When C$_{6}$H$_{5}$ClN$_{2}$ in No. 2 is calculated with LDA (remark: doubtful: it includes the strain energy of another functional's geometry), the formation energy is -0.13 eV per atom. We ran r2SCAN on K$_{5}$H$_{4}$F in No. 166 and found that its formation energy is -0.82 eV per atom. We ran PBEsol on Zn$_{5}$CrNi$_{2}$O$_{8}$ in No. 123 and found that its formation energy is -1.15 eV per atom. When MnGa2 in P4/mmm is calculated with RPA@PBEsol (remark: doubtful: it includes the strain energy of another functional's geometry), the formation energy is -0.20 eV per atom. When PdGeS3 in C2/m is calculated with LDA (remark: doubtful: it includes the strain energy of another functional's geometry), the formation energy is -0.45 eV per atom. When CaTiIrAl in No. 93 is calculated with PET-OMAD-S (machine-learned potential), the formation energy is -0.30 eV per atom. When RuPt$_{4}$Ni$_{3}$Si$_{4}$ in No. 6 is calculated with BEEF-vdW (remark: doubtful: it includes the strain energy of another functional's geometry), the formation energy is -0.58 eV per atom. When TaCo$_{4}$Ga$_{3}$ in No. 139 is calculated with mBEEF (remark: doubtful: it includes the strain energy of another functional's geometry), the formation energy is -0.41 eV per atom.